Simulation summary

* Ta impurity at the (10$\bar{1}$2) symmetric tilt boundary with [1$\bar{2}$10] tilt axis in hexagonal close-packed Ru, substituting for Ru 1.9 Å from the boundary plane, one solute atom per 0.69 nm²: r²SCAN (remark: this method missed its lab check) E$_{seg}$ relative to a substitutional site in bulk Ru (negative if bound) -0.07 eV